DFT results

Within r²SCAN, a sheet of GaN is found to have a maximum zone-centre phonon frequency ω_max of the modelled cell of 837.8 1/cm. Ge_Si (next to 3 Co, 1 Ni and 1 Si) in HfCoNiSi2 [#12] (1 in 12) was studied in GGA-PBEsol, where its substitution energy equals 0.84 eV. The (101) surface of GeCu2O4 [I-42m] (4.1 Å film) was studied in BLYP, where its E_vac − E_CBM equals 6.64 eV. A (111) film of Ag3Au (about 9 Å thick, with Sb for the outermost Au) was studied in revPBE, where its vacuum work function equals 4.27 eV. Within PET-OMat-S (machine-learned potential), the (010) surface of Pb5S4Te [C2/m] (8.6 Å film) is found to have a surface energy σ of 0.22 J/m². Within PET-OMat-S (machine-learned potential), V_S× in a sheet of WMo2S6 (36-atom cell, from the pure elements) is found to have a formation energy E_f of 2.90 eV. Within CHGNet 0.3.0 (machine-learned potential), the (11-20) surface of KCrS2 [R-3m] (3.6 Å film) is found to have a surface energy σ of 0.11 J/m². A sheet of In4TeSe2S [#6] (2 layers) was studied in LDA (remark: doubtful), where its IP equals 5.87 eV.